crystal, symmetry, functional, result
LiScO2, I41/amd, r²SCAN with spin–orbit coupling, hole-band spin splitting 0.00 meV; coefficient α of the SOC-induced valence-band spin splitting 0.00 eV Å; conduction-electron spin splitting 0.00 meV; spin-splitting strength α in the conduction band 0.00 eV Å
C11H14N2O3, P1, r²SCAN with spin–orbit coupling, hole-band spin splitting 0.00 meV; conduction-electron spin splitting 0.00 meV
CsLiZrSe3, P21/m, r²SCAN with spin–orbit coupling, hole-band spin splitting 0.00 meV; coefficient α of the SOC-induced valence-band spin splitting 0.00 eV Å; conduction-electron spin splitting 0.00 meV; spin-splitting strength α in the conduction band 0.00 eV Å
C14H17NO3S, P21, r²SCAN with spin–orbit coupling, hole-band spin splitting 0.00 meV; conduction-electron spin splitting 0.00 meV
Ti(PO4)F, C2/c, r²SCAN with spin–orbit coupling, hole-band spin splitting 0.00 meV; coefficient α of the SOC-induced valence-band spin splitting 0.00 eV Å; conduction-electron spin splitting 0.00 meV; spin-splitting strength α in the conduction band 0.00 eV Å
Mg6Bi3Sb, Cmc21, r²SCAN with spin–orbit coupling, hole-band spin splitting 0.00 meV; coefficient α of the SOC-induced valence-band spin splitting 0.28 eV Å; conduction-electron spin splitting 0.00 meV
Ba3As2O, Pbam, r²SCAN with spin–orbit coupling, hole-band spin splitting 0.00 meV; coefficient α of the SOC-induced valence-band spin splitting 0.00 eV Å; conduction-electron spin splitting 0.00 meV; spin-splitting strength α in the conduction band 0.00 eV Å
InBr, Cmcm, r²SCAN with spin–orbit coupling, hole-band spin splitting 0.00 meV; coefficient α of the SOC-induced valence-band spin splitting 0.00 eV Å; conduction-electron spin splitting 0.00 meV; spin-splitting strength α in the conduction band 0.00 eV Å
C10H20ClNO3, Cc, r²SCAN with spin–orbit coupling, hole-band spin splitting 19 meV; conduction-electron spin splitting 0.00 meV
LiCe2N3, Immm, r²SCAN with spin–orbit coupling, hole-band spin splitting 0.00 meV; coefficient α of the SOC-induced valence-band spin splitting 0.00 eV Å; conduction-electron spin splitting 0.00 meV; spin-splitting strength α in the conduction band 0.00 eV Å
K4P2Se6·4H2O, Cmce, r²SCAN with spin–orbit coupling, hole-band spin splitting 0.00 meV; coefficient α of the SOC-induced valence-band spin splitting 0.00 eV Å; conduction-electron spin splitting 0.00 meV; spin-splitting strength α in the conduction band 0.00 eV Å
RbOH·3H2O, P21/c, r²SCAN with spin–orbit coupling, hole-band spin splitting 0.00 meV; coefficient α of the SOC-induced valence-band spin splitting 0.00 eV Å; conduction-electron spin splitting 0.00 meV; spin-splitting strength α in the conduction band 0.00 eV Å
CdAl4As4Se, R3m, r²SCAN with spin–orbit coupling, hole-band spin splitting 0.00 meV; conduction-electron spin splitting 0.00 meV
C12H9Cl2N3O4, P-1, r²SCAN with spin–orbit coupling, hole-band spin splitting 0.00 meV; coefficient α of the SOC-induced valence-band spin splitting 0.00 eV Å; conduction-electron spin splitting 0.00 meV; spin-splitting strength α in the conduction band 0.00 eV Å
HgGeSe, Pmn21, r²SCAN with spin–orbit coupling, hole-band spin splitting 16 meV; conduction-electron spin splitting 7 meV
NaInI4, P21/c, r²SCAN with spin–orbit coupling, hole-band spin splitting 0.00 meV; coefficient α of the SOC-induced valence-band spin splitting 0.00 eV Å; conduction-electron spin splitting 0.00 meV; spin-splitting strength α in the conduction band 0.00 eV Å